Task: estimate the r²SCAN molecular dynamics result for a primary knock-on boron atom in boron nitride in F-43m, no. 216 (PKA bonded to 4 N, 184-atom supercell, 0 K, recoil along [-1 1 0.2], 43° from the direction to a bonded neighbor, impact parameter 0.3 Å relative to the B atom 2.5 Å ahead).
Answer: greatest kinetic energy of any other atom (after a recoil of 74 eV) 20.5 eV, greatest kinetic energy of any other atom (after a recoil of 88.7 eV) 26.4 eV, greatest kinetic energy of any other atom (after a recoil of 106 eV) 32.9 eV, greatest kinetic energy of any other atom (after a recoil of 117 eV) 36.7 eV and greatest kinetic energy of any other atom (after a recoil of 128 eV) 42.0 eV

Q: What does r²SCAN molecular dynamics give for a primary knock-on aluminum atom in aluminium antimonide in F-43m, no. 216 ([-1 -0.72 0.65] recoil in a 144-atom cell at 0 K, 4-fold Sb coordination, launched 11° from the vector to a bonded neighbour, initial line of flight passing 0.5 Å from the Sb atom 2.6 Å ahead)?
A: The greatest kinetic energy of any other atom (after a recoil of 18.8 eV) is 7.8 eV and the greatest kinetic energy of any other atom (after a recoil of 20.6 eV) is 8.6 eV.

Q: What does r²SCAN molecular dynamics give for a recoiling S atom in MoS2 (2H polytype, bonded to 3 Mo, 150-atom cell at 0 K, at r2SCAN+rVV10's lattice, kicked along [0.7 0.3 -1 0.48], 31° from pointing at a bonded neighbour, on a line that passes 0.8 Å from the S atom 4.4 Å ahead)?
A: The greatest kinetic energy of any other atom (after a recoil of 6.91 eV) is 1.9 eV, the greatest kinetic energy of any other atom (after a recoil of 11.9 eV) is 3.3 eV, the greatest kinetic energy of any other atom (after a recoil of 20.6 eV) is 5.3 eV, the greatest kinetic energy of any other atom (after a recoil of 24.8 eV) is 6.3 eV, the greatest kinetic energy of any other atom (after a recoil of 29.7 eV) is 7.2 eV and the greatest kinetic energy of any other atom (after a recoil of 35.7 eV) is 8.1 eV.

Q: What does r²SCAN molecular dynamics give for a recoiling W atom in WSe2 (2H polytype, bonded to 6 Se, 150-atom cell at 0 K, at r2SCAN+rVV10's lattice, kicked about 3° off the line of one of its bonds, towards that neighbour, 3° from pointing at a bonded neighbour, 131° from the c axis, on a line that passes 0.1 Å from the Se atom 2.5 Å ahead)?
A: The greatest kinetic energy of any other atom (after a recoil of 6.91 eV) is 3.1 eV, the greatest kinetic energy of any other atom (after a recoil of 9.95 eV) is 4.9 eV, the greatest kinetic energy of any other atom (after a recoil of 11.9 eV) is 6.1 eV, the greatest kinetic energy of any other atom (after a recoil of 14.3 eV) is 7.6 eV, the greatest kinetic energy of any other atom (after a recoil of 15.7 eV) is 8.5 eV and the greatest kinetic energy of any other atom (after a recoil of 17.2 eV) is 9.6 eV.

Q: What does r²SCAN molecular dynamics give for a recoiling Al atom in AlF3 (α-AlF3 structure, bonded to 6 F, 176-atom cell at 0 K, kicked about 3° off [11-20], 38° from pointing at a bonded neighbour, on a line that passes 0.2 Å from the Al atom 4.8 Å ahead)?
A: The greatest kinetic energy of any other atom (after a recoil of 35.7 eV) is 8.9 eV, the greatest kinetic energy of any other atom (after a recoil of 42.8 eV) is 13.1 eV, the greatest kinetic energy of any other atom (after a recoil of 51.4 eV) is 18.0 eV, the greatest kinetic energy of any other atom (after a recoil of 56.3 eV) is 20.6 eV and the greatest kinetic energy of any other atom (after a recoil of 61.6 eV) is 23.1 eV.